Calculated properties

Crystal, Space group, Case, Functional, Remark, Result
orthorhombic Ca₃Sn₂O₇ (calcium tin oxide), "Cmc2₁, orthorhombic", -, HSE06 on r2SCAN+rVV10 geometries, -, theoretical E_gap 4.55 eV
gaseous SiCl3(OSiH3), -, name: trichloro(siloxy)silane, binary-encounter-Bethe (BEB) theory on Hartree-Fock orbitals with an ωB97M-V threshold, not checked against measurements, total electron-impact ionization cross section Q_ion(100 eV) 15.5 Å²; total electron-impact ionization cross section Q_ion(200 eV) 12.2 Å²; total electron-impact ionization cross section Q_ion(500 eV) 7.06 Å²; total electron-impact ionization cross section Q_ion(1000 eV) 4.25 Å²
pristine Ir(111), -, "N atom (bonded to N, and to Ir of the surface) of intact adsorbed N2, coverage 0.98 × 10¹⁴ cm⁻²", r2SCAN on r2SCAN+rVV10 geometries, -, "Bader effective charge of nitrogen in the ground state -0.51 e; Bader charge on N in the core-hole state, including the charge of the hole -0.78 e; adsorbate Bader electron gain in the core-hole state (overstates charge transfer) 0.91"
near-interface oxygen vacancy in a-HfO₂/a-InGa₃Zn₂O₈, -, "0.7 Å into the amorphous InGa3Zn2O8 from interface 1, total charge 0, reaction: the O vacancy + H2 → 2 H on its cations", RPBE + transition-state theory with a kT/h prefactor, "one path at one site in one model; an end point may not be fully relaxed; more than one step, with one saddle converged; not checked against measurements", log10 of the zero-point-energy-corrected forward reaction frequency in Hz (s⁻¹) at 125 °C -3.5; log10 of the zero-point-energy-corrected forward reaction frequency in Hz (s⁻¹) at 400 °C 3.4
gaseous methylsilane (SiH3Me), -, "C atom (bonded to 3 H and Si), isolated molecule", r2SCAN on r2SCAN+rVV10 geometries, -, "Bader effective charge of carbon in the ground state -0.76 e; Bader charge on C in the core-hole state, including the charge of the hole -1.38 e"
Ni + Sb system (two neutral atoms in free space), -, "lowest-energy electronic solution found, vs. two non-interacting atoms", scalar-relativistic LDA, not checked against measurements, V(r = 0.7 Å) 653.8 eV; V(r = 0.8 Å) 398.8 eV; V(r = 0.9 Å) 249.5 eV; V(r = 1 Å) 154.7 eV; V(r = 1.1 Å) 94.75 eV; V(r = 1.2 Å) 58.02 eV
"cyclo[CH₂CHCHCHCH₂CHCHCH]/PtSi(011), Si-terminated (axes b < a < c)", -, -, rev-vdW-DF2, -, q_ads (Bader) -1.06 e; adsorption-induced work function change at a coverage of one adsorbate per 1.58 nm² -0.58 eV; highest-frequency harmonic mode of the adsorbate 3045 cm-1
the reaction SiCH2CHCH2* → CH2CHCH2* + Si* on Si-terminated NiSi2(111), -, -, optB88-vdW//rev-vdW-DF2, not checked against measurements, ΔE_rxn (species adsorbed separately) -0.11 eV
polar orthorhombic HfO₂, "Pca2₁, orthorhombic", "H interstitial defect (Hᵢ), total magnetization (μB): 1 for q = 0, 0 for q = -1, metastable minimum for q = 0", DD-r2SCAN, "one charge is never the lowest (negative U); such barriers missed their lab check, and real ones can be far lower", "Marcus electron-capture barrier, q = 0 0.31 eV; Marcus-theory energy barrier to hole capture, initial charge -1 0.08 eV"
(111)-oriented CaF₂ surface, -, "reaction Ca(CH3)* + F* + CH4(g) → Ca(CH3)2* + HF(g) at a top Ca atom (originally bonded to 7 F), 1.52 nm² surface cell", r2SCAN+rVV10, not checked against measurements, energy change on ligand uptake 3.23 eV
bare W(100) surface, -, "one impact of a neutral 8 eV He atom, incident along the normal, on a line that passes 1.63 Å from W at the top and 1.06 Å from W 1.5 Å below the top, slab at 0 K, at the moment of the greatest force on the projectile", r2SCAN molecular dynamics, "one trajectory, not a mean", F_projectile 11.4 eV/Å; projectile distance to the closest tungsten atom 1.43 Å; projectile depth d below the host's uppermost atom (d < 0 above it) 0.54 Å; projectile KE 1.11 eV
gas-phase dissociative ionization e⁻ + Al(tBu)2 → Al(tBu) + tBu⁺ + 2 e⁻, -, -, CCSD(T)//ωB97X-D3(BJ), not checked against measurements, reaction threshold energy from thermochemistry at 0 K 8.17 eV
BCl₃ on the bare p(2×2)-reconstructed Ge(100) surface with buckled dimers, -, "molecular adsorption, coverage 0.78 nm⁻²", r2SCAN+rVV10, "partly dissociated, with a bond stretched by over 18%; at best metastable, as a reacted form is lower in r2SCAN+rVV10", shortest Cl_ads–Ge_surf bond distance 2.43 Å; shortest B_ads–Ge_surf bond distance 2.11 Å; largest change in B–Cl bond distance upon adsorption 0.388 Å
reaction MoO2F2(g) + 1/2 chd(g) → Mo(s) + 1/3 C6H6(g) + CO2(g) + 2 HF(g), -, "chd: 1,3-cyclohexadiene", ωB97M-V with measured sublimation enthalpies, this method missed its lab check, reaction enthalpy ΔH at T = 298 K -0.45 eV
"antipolar Pbca phase of Hf₀.₅Zr₀.₅O₂ with 6.25% of the cations replaced by Al, another 6.25% by Sc and 3.12% of the O atoms removed for charge compensation", -, "cell and ions relaxed to zero stress, single Hf₁₄Zr₁₄Al₂Sc₂O₆₂ SQS cell", LDA, not checked against measurements; a more distorted form of the stress-free polar phase is lower, energy relative to the polar orthorhombic Pca2_1 phase -13.8 meV per formula unit
H–Si(100)(2×1) with one Si–H bond per dimer atom, -, "surface Si atom (bonded to 3 Si, and to Ru of the adsorbate; level with the adsorbate-free surface's top heavy atom) beside the adsorbed product of the step Si-H* + Ru(EtCp)(dmpd) → Si-Ru(EtCp)* + Hdmpd (dmpd = 2,4-dimethylpentadienyl), coverage 0.85 × 10¹⁴ cm⁻²", r2SCAN ΔSCF on r2SCAN+rVV10 geometries, "its lab check passed, but had no case like this; the product may have lower forms", "Si 2p3/2 binding energy (referenced to the vacuum level of the adsorbate-free surface, calibrated to one measured line) 103.35 eV; Si 2p3/2 binding energy shift relative to the substrate peak -0.50 eV; initial-state term of ΔE_B(Si 2p3/2) relative to the substrate line -0.41 eV; final-state contribution to the Si 2p3/2 core-level shift relative to the substrate peak -0.09 eV"